Q: What does PBEsol give for TiTaN2 (space group P-3m1)?
A: The density of states within about 0.2 eV of the Fermi level is 0.560 states/eV per atom and the mean Fermi velocity is 3.499 10⁵ m/s.

Task: estimate the BLYP result for the (11-20) surface of TiTaCN (space group R3m) (9.2 Å film).
Answer: calculated band gap 0.00 eV

Task: estimate the HSEsol result for ordered AlP0.5As0.5 (space group Pm, no. 6).
Answer: calculated band gap 1.96 eV

Q: What does PBE give for the As2 In5 P1 Sb2(11-20) surface (space group R3m, no. 160) (t_film = 4.5 Å)?
A: The ionization potential is 5.03 eV.

Task: estimate the PBE result for the (010) surface of NiGe (space group Pmmn) (10.1 Å film).
Answer: density of states within about 0.2 eV of the Fermi level 0.410 states/eV per atom

Task: estimate the Stillinger-Weber (force field) result for Zn2STe (space group P3m1).
Answer: highest zone-centre vibration of the computed cell 419.0 cm⁻¹

Task: estimate the MACE-MPA-0 (machine-learned potential) result for the (010) surface plane of arsenopyrite (iron arsenic sulfide) (t_film = 8.4 Å).
Answer: surface energy 1.07 J/m²

Task: estimate the PBE0@PBE result for the cristobalite-type boron arsenate(100) surface (t_film = 6.9 Å).
Answer: ionization potential 8.75 eV

Task: estimate the HSE06@PBE result for a 2D sheet of antimony(III) telluride (space group Pnma, no. 62) (2L).
Answer: calculated band gap 0.84 eV
Experiment gives Sb2Te3 (phase not stated) a band gap of 0.3 eV (approximate value, p-type).

Task: estimate the PBE result for neutral zirconium on the titanium site (Zr_Ti) in ordered Zr0.5Ti0.5Si2 (space group Amm2, no. 38) (cell size N_atoms = 30).
Answer: mean outward shift of the defect site's first shell of neighbours 0.053 Å and largest shift of a host atom 0.067 Å

Q: What does PBE give for TaAs (space group P-6m2)?
A: The density of states within about 0.2 eV of the Fermi level is 0.144 states/eV per atom.

Q: What does r2SCAN give for Ga substituting for Zn in Cd3ZnSe2Te2 (space group P3m1) (1 in 4) (remark: doubtful: the moment doesn't fit the electron count, so bands are partly filled on this k-mesh)?
A: The calculated gap between filled and empty levels is 0.000 eV.